CsW$_2$O$_6$ (Fd$\bar{3}$m) | DFT (PBEsol) | heat of formation: -2.2 eV atom⁻¹
HfZr3N4 (C2/m), +2.4% uniaxial strain along [010] | rev-vdW-DF2 | theoretical energy band gap: 0.0 eV